Calculated properties

- amorphous HfO2 with 6.7 OH per nm², reaction [C6H5O3P]H* + Hf(NMe2)4 → [C6H5O3P]Hf(NMe2)3* + HNMe2 (Hf(NMe2)4 = tetrakis(dimethylamido)hafnium) at a full inhibitor layer of phenylphosphonic acid (bound by PhPO3H2 + OH* → PC6H5O3* + H* + H2O; 3.3 per nm²), 1.19 nm² cell: r2SCAN+rVV10 (remark: not checked against measurements; one patch of a glass that a learned potential made; the top may be a constrained point on the way into the layer) ETS − E(separated reactants) 0.09 eV
- amorphous Al2O3 with 7.2 OH per nm², reaction [C8H11O2Si]* + Mo(CO)6 → [C8H11O2Si]Mo(CO)5* + CO at a full inhibitor layer of trimethoxy(phenyl)silane (bound by SiPh(OMe)3 + H* → SiC8H11O2* + CH4O; 1.8 per nm²), less one molecule per cell,, 1.11 nm² cell: HSE06-D3(BJ)//r2SCAN+rVV10 (remark: not checked against measurements; one patch of a glass that a learned potential made; the slab has a lower form) ETS − E(separated reactants) 0.71 eV, transition-state energy relative to the adsorbed state 1.57 eV, ΔE_rxn (separated reactants → adsorbed products) 0.12 eV, reaction energy to the fully separated products, referenced to the separated reactants 0.34 eV
- clean ruthenium (0001) surface, reaction Hf(NMe2)4 → Hf(NMe2)3* + NMe2* (Hf(NMe2)4 = tetrakis(dimethylamido)hafnium) at a full inhibitor layer of diethyl disulfide (bound by Et2S2 → 2 C2H5S*; 2.5 per nm²), less one molecule per cell,, supercell area of 1.57 nm²: r2SCAN+rVV10 (remark: not checked against measurements) ETS − E(separated reactants) -0.91 eV, transition-state energy relative to the adsorbed state 0.52 eV, transition-state energy difference between the inhibited and uninhibited surfaces (inhibited − uninhibited, each at its best site) 2.29 eV, ΔE_rxn (separated reactants → adsorbed products) -1.26 eV
- clean copper (111) surface, reaction Ru(EtCp)(dmpd) → C14H19Ru* + H* (by C-H scission; Ru(EtCp)(dmpd) = (2,4-dimethylpentadienyl)(ethylcyclopentadienyl)ruthenium) at a full inhibitor layer of acetylacetone (enol) (bound by Hacac → C5H7O2* + ½ H2; 2.7 per nm²), supercell area of 1.48 nm²: r2SCAN+rVV10 (remark: not checked against measurements; an unconfirmed saddle; the inhibitors move aside, over an unknown barrier) ETS − E(separated reactants) 1.50 eV, transition-state energy relative to the adsorbed state 2.22 eV, transition-state energy difference between the inhibited and uninhibited surfaces (inhibited − uninhibited, each at its best site) 1.57 eV